Calculated properties

monoclinic Ti₇NbS₂₄ (space group Cm), share: 15 by HSE06 with 15% exact exchange -> Eg (HSE06, α = 15%) 0.00 eV